r2SCAN predicts that Ra3PaO6 (R-3) has a computed energy gap E_g in the insulating spin channel of 3.87 eV.
r2SCAN+rVV10 gives Li(NH3)BH4 (Pnma) an average partial charge on lithium by Bader partitioning of 0.90 e, an average partial charge on boron by Bader partitioning of 1.79 e, an average partial charge on nitrogen by Bader partitioning of -1.21 e and an average partial charge on hydrogen by Bader partitioning of -0.21 e.
r2SCAN+rVV10 predicts that C15H15FN2O2 (P-1) has an average electron effective mass of 13.00 m_0.
r2SCAN gives IrTa(PO4)3 (P1) a distance to the convex hull of 6 meV/atom, an atomisation energy per atom of 5.71 eV per atom, a ρ_calc of 4.80 g cm⁻³, an E_form (SOC) of -2.234 eV per atom and a cohesion energy calculated with SO coupling of 5.65 eV per atom.
r2SCAN gives Y2Al3 (Immm) an E_form of -0.47 eV per atom.
HSE06 predicts that KNaPb2Br6 (R3) has a computed energy band gap of 3.50 eV.
r2SCAN gives SrIn2O4 (Fd-3m) a modulus of rigidity of 30.8 GPa, an elastic modulus of 85.7 GPa, a Poisson ratio of 0.39, a ρ_calc of 5.96 g cm⁻³, a bulk modulus of 129 GPa and a universal elastic anisotropy (A_U) of 2.7.
r2SCAN shifted to the HSE06 gap gives Nd4Al2O9 (P2_1/c) (remark: 4f levels left out) a direct absorption onset at α = 1 μm⁻¹ of 5.78 eV, a computed offset of the absorption onset above the band gap of 0.20 eV, a direct absorption onset at α = 10 μm⁻¹ of 6.47 eV, a direct absorption coefficient at 589 nm of 0.00 per μm and an ideal solar conversion efficiency of a 0.5 micron thick PV cell without phonon-assisted absorption of 0.0 %.
r2SCAN+rVV10 predicts that C15H11FN2O3S (P-1) has a distance to the convex hull of 273 meV/atom, an atomisation energy per atom of 5.17 eV per atom and a ρ_calc of 1.60 g cm⁻³.
r2SCAN predicts that Ti2Nb6Mo (P-1) has a real part of the dielectric function at 633 nm of -4.8 and an imaginary dielectric function ε_2(633 nm) of 18.
r2SCAN predicts that NaLaTe2O6 (C2/c) has a La 5d electron count per atom (filled states) of 1.1, an occupied La 5d band centre relative to the VBM of -3.50 eV, a La 4f electron count per atom (filled states) of 0.2, an occupied La 4f band centre relative to the VBM of -2.51 eV, a Te 5s electron count per atom (filled states) of 1.3 and an occupied Te 5s band centre relative to the VBM of -8.49 eV.
r2SCAN predicts that kieserite (MgSO4·H2O) has an avg. Bader vol. (Mg) of 4.7 Å^3, an avg. Bader vol. (H) of 1.6 Å^3, an avg. Bader vol. (S) of 3.4 Å^3 and an avg. Bader vol. (O) of 15.5 Å^3.
r2SCAN+rVV10 gives Sr2PdAu3Bi4 (P-4m2) a V/N of 27.1 A^3/atom.
r2SCAN predicts that Sc5Ag (P4/mmm) has an unscreened plasma energy of the conduction electrons of 2.91 eV, a smallest eigenvalue of the unscreened plasma frequency tensor of 1.75 eV, a lowest bulk plasmon energy of 12.59 eV, a plasmonic FOM (−Re ε/Im ε) at 633 nm of 0.07, a solar-weighted absorptance of an optically thick sample of 47 % and a VLT (10 nm film) of 33 %.
r2SCAN gives Nb6VNi (I4/mmm) a V/N of 16.6 A^3/atom.
r2SCAN predicts that Mg6CoIn2 (P-62m) has a distance between the nearest magnesium and cobalt atoms of 2.64 Å and a distance between the nearest magnesium and indium atoms of 3.07 Å.
r2SCAN+rVV10 gives the 99Ru Mössbauer spectrum of C13H14Cl2N2O2RuS (P-1) a Ru Mössbauer isomer shift with respect to ruthenium metal of -0.12 mm/s, a Ru quadrupole coupling constant of 0.99 mm/s, an EFG V_zz (Ru) of 12.8 ×10²¹ V/m² and a η_Q(Ru) of 0.87.
r2SCAN+U gives Sr2FeO4 (P2_1/c) a total magnetic moment per atom of 0.00 μB/atom.
r2SCAN gives LaYPd3 (Cmcm) a real part of the dielectric function at 633 nm of 4.8 and an imaginary dielectric function ε_2(633 nm) of 14.
r2SCAN+U+rVV10 gives MnH2F6 (C2/c) a site-projected magnetic moment of Mn of 2.35 μ_B.
r2SCAN predicts that PdPtCu2 (P4/mmm) has an absolute value of the nuclear quadrupole coupling constant of copper of 2.37 MHz and a frequency of the uppermost Cu NQR line of 1.19 MHz.
r2SCAN gives TiNbMnFe (P4mm) a Ti 3d electron count per atom (filled states) of 2.9, a Ti 3d-band center vs. E_F (occupied states) of -1.91 eV, a Nb 4d electron count per atom (filled states) of 4.3, a Nb 4d-band center vs. E_F (occupied states) of -2.69 eV, a Mn 3d electron count per atom (filled states) of 6.0 and a Mn 3d-band center vs. E_F (occupied states) of -1.57 eV.
r2SCAN+U gives Ni7UO2(BO4)2(BO3)2 (Pnnm) an energy separation to the next valence band of the same spin of 0.01 eV.
r2SCAN predicts that LaPd3Al2 (P6/mmm) has an E_form of -0.90 eV per atom.